Computed values

## Ga2O3 in the amorphous phase, O atom (bonded to 3 Ga at 1.83 to 2.02 Å), defect-free, melt-quenched sample 2
LAK on r2SCAN geometries results
remark: such values missed their lab check; a learned potential made the glass
oxygen-17 quadrupolar coupling C_Q: 5.36 MHz

## a-InGaZnO4 at a low density of 5.53 g/cm³, O atom (bonded to 2 Ga and 1 Zn at 1.86 to 1.95 Å), defect-free, melt-quenched sample 6
DFT (r2SCAN) results
remark: such values missed their lab check; a learned potential made the glass
oxygen-17 quadrupolar coupling C_Q: 4.66 MHz
η (EFG): 0.77

## non-crystalline In–Ga–Zn oxide with [In]:[Ga]:[Zn] = 4:2:3, O atom (bonded to 2 In and 1 Zn; 3.82 Å from the defect) at interstitial H (charge +1; as a hydroxyl; nearest metals Zn at 2.5 Å, In at 2.6 Å, Ga at 2.6 Å, In at 3.3 Å and Ga at 3.4 Å)
DFT (r2SCAN) results
remark: such values missed their lab check; a learned potential made the glass; includes a lasting rearrangement of the glass
oxygen-17 quadrupolar coupling C_Q: -3.48 MHz
η (EFG): 0.70

## non-crystalline In–Ga–Zn oxide with [In]:[Ga]:[Zn] = 1:3:6, O atom (bonded to 1 Ga and 3 Zn; 3.39 Å from the defect) at interstitial H (charge +1; as a hydroxyl; nearest metals Zn at 2.2 Å, Zn at 2.4 Å, Zn at 2.4 Å, Ga at 2.6 Å and Zn at 2.8 Å)
HSE06 on r2SCAN geometries results
remark: such values missed their lab check; a learned potential made the glass; includes a lasting rearrangement of the glass
oxygen-17 quadrupolar coupling C_Q: -3.23 MHz

## non-crystalline In–Ga–Zn oxide with [In]:[Ga]:[Zn] = 2:2:1, O atom (bonded to 2 In and 1 Zn at 1.91 to 2.09 Å), defect-free, melt-quenched sample 4
HSE06 on r2SCAN geometries results
remark: such values missed their lab check; a learned potential made the glass
oxygen-17 quadrupolar coupling C_Q: 6.14 MHz

## amorphous In-Ga-Zn oxide (In:Ga:Zn = 3:1:2), O atom (bonded to 3 In; 2.75 Å from the defect) at interstitial H (charge -1; as H on metal; nearest metals In at 1.8 Å, Zn at 1.8 Å, In at 2.8 Å, Zn at 2.8 Å and Zn at 3.0 Å)
HSE06 on r2SCAN geometries results
remark: such values missed their lab check; a learned potential made the glass; usually not the lowest form at this charge; includes a lasting rearrangement of the glass
oxygen-17 quadrupolar coupling C_Q: 5.24 MHz

## amorphous In-Zn oxide (In:Zn = 1:2), O atom (bonded to 3 In and 1 Zn; 2.74 Å from the defect) at an O vacancy (charge +2; the missing O was bonded to 3 In and 2 Zn; nearest metals Zn at 2.2 Å, In at 2.4 Å, In at 2.4 Å, Zn at 2.4 Å and In at 2.6 Å)
DFT (r2SCAN) results
remark: such values missed their lab check; a learned potential made the glass
oxygen-17 quadrupolar coupling C_Q: 1.55 MHz
η (EFG): 0.52

## amorphous ternary oxide containing indium and zinc in a mole ratio of 1 to 3, O atom (bonded to 2 In and 2 Zn; 2.88 Å from the defect) at an O vacancy holding one H (charge +1; as H on metal; the missing O was bonded to 1 In and 3 Zn; nearest metals Zn at 1.9 Å, Zn at 1.9 Å, Zn at 2.5 Å, In at 2.7 Å and In at 3.3 Å)
DFT (r2SCAN) results
remark: such values missed their lab check; a learned potential made the glass; the structure isn't a minimum in HSE06
oxygen-17 quadrupolar coupling C_Q: 1.88 MHz
η (EFG): 0.30

## non-crystalline In–Ga–Zn oxide with [In]:[Ga]:[Zn] = 1:1:2, O atom (bonded to 1 In and 3 Zn; 3.24 Å from the defect) at an O vacancy (charge +2; the missing O was bonded to 1 Ga and 2 Zn; nearest metals Zn at 2.4 Å, Zn at 2.5 Å, Ga at 3.0 Å, Zn at 3.6 Å and Zn at 3.6 Å)
LAK on r2SCAN geometries results
remark: such values missed their lab check; a learned potential made the glass
oxygen-17 quadrupolar coupling C_Q: 1.45 MHz

## non-crystalline In–Ga–Zn oxide with [In]:[Ga]:[Zn] = 3:1:1, O atom (bonded to 4 In; 3.93 Å from the defect) at interstitial H (charge -1; as H on metal; nearest metals In at 1.8 Å, In at 2.2 Å, Ga at 2.9 Å, In at 3.0 Å and Zn at 3.7 Å)
HSE06 on r2SCAN geometries results
remark: such values missed their lab check; a learned potential made the glass; usually not the lowest form at this charge; includes a lasting rearrangement of the glass
oxygen-17 quadrupolar coupling C_Q: 1.59 MHz

## non-crystalline In–Ga–Zn oxide with [In]:[Ga]:[Zn] = 5:1:3, O atom (bonded to 3 In and 1 Ga; 3.72 Å from the defect) at interstitial H (charge +1; as a hydroxyl; nearest metals Zn at 2.4 Å, In at 2.5 Å, In at 2.8 Å, In at 3.0 Å and In at 3.1 Å)
LAK on r2SCAN geometries results
remark: such values missed their lab check; a learned potential made the glass; the sign means little, as η is near 1
oxygen-17 quadrupolar coupling C_Q: -2.49 MHz

## non-crystalline In–Ga–Zn oxide with [In]:[Ga]:[Zn] = 2:1:1, O atom (bonded to 1 In, 1 Ga and 2 Zn; 2.82 Å from the defect) at interstitial H (charge -1; as a hydroxyl; nearest metals Zn at 2.5 Å, Zn at 2.6 Å, Ga at 2.7 Å, In at 2.8 Å and Ga at 3.0 Å)
HSE06 on r2SCAN geometries results
remark: such values missed their lab check; a learned potential made the glass; the structure isn't a minimum in HSE06; metals trap two of the electrons, and in HSE06 such forms are almost never as stable as charge +1; includes a lasting rearrangement of the glass
oxygen-17 quadrupolar coupling C_Q: 3.22 MHz